Computed values

Crystal	Space group	Theory	Volume [Å³/atom]
orthorhombic Au1 Hf1 Zn2	Cmcm	DFT-r2SCAN	16.7
orthorhombic Co2 La1 N1 P1	Cmcm	DFT-r2SCAN	13.8
monoclinic Ag3 Al1 Au6	P2<sub>1</sub>/m	DFT-r2SCAN	17.2
monoclinic Se4 Si1 Sn2	P2<sub>1</sub>/c	r2SCAN+rVV10	28.2
monoclinic Ag3 Br2 F6 Pu1	C2/m	r2SCAN+U	20.0
BiCuF6	R-3	r2SCAN+U	14.2
hexagonal Cl3 La3 Np1 O6	P6<sub>3</sub>/m	r2SCAN+U	17.0
tetragonal Ag3 Ba2 Bi4 Ca1	P-4m2	r2SCAN+rVV10	30.6